Computed values

| Compound | Symmetry | Theory | Mean density of states in a window of roughly ±0.2 eV centred on EF [states/eV per atom] |
|---|---|---|---|
| SnZn3Se3Te | R3m, #160 | DFT (PBEsol) | 0.180 |
| Li2WF6 | P312, #149 | DFT (r2SCAN) | 1.409 |